Computed values

r²SCAN with spin–orbit coupling predicts that K$_{6}$Si$_{2}$OS$_{6}$ (No. 14) has a valence spin splitting of 0.00 meV, a valence spin splitting coefficient α of 0.00 eV Å, a conduction spin splitting of 0.00 meV and a conduction spin splitting coefficient α of 0.00 eV Å.

r²SCAN shifted to the HSE06 gap gives K$_{2}$B$_{4}$O$_{5}$(OH)$_{4}$·H$_{2}$O (No. 2) a refractive index at 589 nm (at 52° from a) of 1.49, a refractive index at 589 nm (at 28° from c) of 1.51 and a refractive index at 589 nm (at 44° from a) of 1.54.

r²SCAN gives NiCo$_{2}$Se$_{4}$ (No. 227) a unscreened plasma energy of free electrons of 2.43 eV, a lowest plasmon of 21.03 eV, a sunlight absorbed by an opaque piece of 48 %, a daylight through a 10 nm film of 26 % and a mean interband ε2 from 800 to 2500 nm of 24.

r²SCAN predicts that PtAu$_{2}$Zn$_{4}$ (No. 65) has a permittivity at 633 nm (ε1) of -15 and a permittivity at 633 nm (ε2) of 12.

r²SCAN gives MoNi$_{4}$Pd$_{3}$ (No. 139) an absorption of a small sphere in water (400 to 700 nm) of 10 μm²/μm³ and an absorption of a small sphere in water (700 to 1350 nm) of 2.6 μm²/μm³.

r²SCAN predicts that Dy$_{5}$Au$_{2}$Sb (No. 140) has an interband ε2 (0.5 eV) of 55, an interband ε2 (0.75 eV) of 44, an interband ε2 (1 eV) of 37, an interband ε2 (1.25 eV) of 29, an interband ε2 (1.5 eV) of 20 and an interband ε2 (2 eV) of 12.

r²SCAN+U gives KMnMo$_{2}$O$_{8}$ (No. 2) an electron density of states mass of 11 m_e, an effective density of conduction states at 300 K of 9.5e+20 per cm³, a distance to the next conduction band of its spin of 1.32 eV, a hole mass of 5.2 m_e, a hole density of states mass of 5.7 m_e and an effective density of valence states at 300 K of 3.4e+20 per cm³.

r²SCAN predicts that Zr5Ru (C2/m) has a nearest neighbours (Zr–Ru) of 2.73 Å and a nearest neighbours (Zr–Zr) of 3.06 Å.

HSE06 gives RbSiH (No. 11) a calculated band gap of 1.32 eV.

r²SCAN gives HfCo$_{6}$Ga$_{5}$ (No. 65) a volume of 12.3 Å³/atom.

r²SCAN gives the 193Ir Mössbauer spectrum of FeRhIrPt (Pmmm) an isomer shift against Ir metal (Ir) of 0.24 mm/s.

r²SCAN gives Ni4ErP2 (P42/mnm, No. 136) a colour CIELAB (L*) of 75, a colour CIELAB (a*) of 2, a colour CIELAB (b*) of 8 and a colour CIELAB (C*) of 8.